With PBE+D3, we obtain for Ga4Sb3P (P-43m) a volume per atom of 27.3 Å³ per atom.
With SevenNet-0+D3(BJ) (machine-learned potential), we obtain for CdPSe₃ (R-3) a volume per atom of 23.6 Å³ per atom.
With MACE-MPA-0 (machine-learned potential), we obtain for Ga₄P₂AsSb (R3m) a volume per atom of 23.6 Å³ per atom.
Calculations on GeSb₂Te₄ (R-3m) with DFT (PBEsol) yield a volume per atom of 28.8 Å³ per atom.